At the r2SCAN level, a Hf substitutional on Sr (Hf_Sr) in BaSrRhGe [R3m, no. 160] (1-in-7 replacement) (remark: doubtful) shows a substitution energy E_sub of 0.69 eV.